First-principles data

Formula & Symmetry & System & Method & Remark & Result \\
\hline
CaNb$_2$IrPt & Fmm2, #42 & - & PBEsol & - & compression modulus 148 GPa \\
AgCuO$_2$ & P6$_3$/mmc, #194 & Zn$_\text{Cu}$, 1/8 substitution & WC & doubtful: the run may have ended in a false, metastable or unconverged electronic or spin state & electronic density of states near the Fermi level (within about 0.4 eV) 0.785 states/eV per atom; spin polarization near the Fermi level 0.41 %; cell spin magnetic moment 0.351 μB; largest single-site spin moment (m$_{max}$) 0.052 μB \\